Formula, Space group, System, Functional, Result
(100)-oriented antiperovskite IrMn₃N surface, -, "MnIr-terminated, with Mn₂N beneath and, on the other side, Mn₂N-terminated, with MnIr beneath", r2SCAN meta-GGA, average surface energy 1.72 J/m2; average isotropic surface stress (positive = tensile) 1.8 N/m
(201̄)-oriented monoclinic Ni₃Fe surface, C2/m, "Fe-terminated, with Ni beneath and, on the other side, Ni-terminated, with Ni and Ni beneath", r2SCAN meta-GGA, average surface energy 2.49 J/m2; average isotropic surface stress (positive = tensile) 1.9 N/m
(001)-oriented tetragonal ZnMn₇N₂ surface, P4/mmm, "Mn₂N-terminated, with 2 Mn beneath and, on the other side, MnZn-terminated, with Mn₂N beneath", r2SCAN meta-GGA, average surface energy 1.34 J/m2; average isotropic surface stress (positive = tensile) 1.5 N/m
(101)-oriented tetragonal SnGa₂MgAs₄ surface, I4̄2m, "Sn-terminated, with As beneath and, on the other side, As-terminated, with Ga, As and Mg beneath", r2SCAN+rVV10, average surface energy 1.07 J/m2; average isotropic surface stress (positive = tensile) 0.9 N/m
(101̄0)-oriented trigonal Cu₂SrGeS₄ surface, P3₂21, "terminated by a half layer of S, with S and Cu beneath and, on the other side, terminated by a half layer of S, with Ge beneath", r2SCAN meta-GGA, average surface energy 0.62 J/m2; energy of the lowest unoccupied surface state below the CBM 0.33 eV; average isotropic surface stress (positive = tensile) 0.2 N/m
(101̄1)-oriented Gd2Co7-type Ni₇La₂ surface, -, "Ni-terminated, with La, Ni and La beneath and, on the other side, La-terminated, with Ni, La and Ni beneath", r2SCAN meta-GGA, average surface energy 1.57 J/m2; average isotropic surface stress (positive = tensile) 2.7 N/m
(213̄)-oriented triclinic Ti₃Sc₄O₁₂ surface, P1, "Sc₂Ti₂O₇-terminated, with Sc₂TiO₅ beneath and, on the other side, Sc₂TiO₅-terminated, with Sc₂Ti₂O₇ beneath", r2SCAN meta-GGA, average surface energy 1.28 J/m2; average isotropic surface stress (positive = tensile) 1.3 N/m
(001)-oriented orthorhombic CrMnZnS₄ surface, Imma, "terminated by 2 S, with 2 Mn beneath and, on the other side, Zn-terminated, with Cr₂S₄ beneath", r2SCAN meta-GGA, average surface energy 0.63 J/m2; average isotropic surface stress (positive = tensile) 0.6 N/m
(001)-oriented tetragonal InMgLa₁₄ surface, P4/mmm, "La₂MgIn-terminated, with 4 La beneath and, on the other side, terminated by 4 La, with 4 La and 4 La beneath", r2SCAN meta-GGA, average surface energy 0.71 J/m2; average isotropic surface stress (positive = tensile) 0.5 N/m
(0001)-oriented rhombohedral Al₄CdP₄Se surface, R3m, "terminated by a half layer of Cd, with P beneath and, on the other side, terminated by a half layer of Cd, with Se beneath", r2SCAN meta-GGA, average surface energy 1.02 J/m2; average isotropic surface stress (positive = tensile) 0.9 N/m
(101)-oriented tetragonal FeLaGe₃ surface, I4mm, "La-terminated, with Ge beneath and, on the other side, Ge-terminated, with Ge and Fe beneath", r2SCAN meta-GGA, average surface energy 1.17 J/m2; average isotropic surface stress (positive = tensile) 1.0 N/m
(011)-oriented orthorhombic NiSbTe surface, Pmn2₁, "Te-terminated, with Sb beneath and, on the other side, Sb-terminated, with 2 Ni beneath", r2SCAN meta-GGA, average surface energy 0.56 J/m2; average isotropic surface stress (positive = tensile) 1.5 N/m
HgCd3Se4, P-43m, "(110) surface, ending in Cd2Se2 over HgCdSe2 and, on the other side, ending in HgCdSe2 over Cd2Se2", r2SCAN+rVV10, average surface energy 0.43 J/m2; average isotropic surface stress (positive = tensile) 0.3 N/m
(010)-oriented monoclinic RhScO₃ surface, P2₁/c, "terminated by a half layer of O, with O and 2 Rh beneath and, on the other side, terminated by a half layer of O, with Sc₂O₂ beneath", r2SCAN meta-GGA, average surface energy 2.00 J/m2; average isotropic surface stress (positive = tensile) 2.0 N/m
(112̄1)-oriented hexagonal RhScAs surface, P6̄2m, "terminated by 2 As, with 2 Sc beneath and, on the other side, RhAs-terminated, with Sc beneath", r2SCAN meta-GGA, average surface energy 1.19 J/m2; average isotropic surface stress (positive = tensile) 1.4 N/m
(001)-oriented monoclinic CdHg₂Se₃ surface, Cc, "Hg₂Cd-terminated, with 3 Se beneath and, on the other side, terminated by 3 Se, with Hg₂Cd beneath", r2SCAN+rVV10, average surface energy 0.63 J/m2; average isotropic surface stress (positive = tensile) 0.8 N/m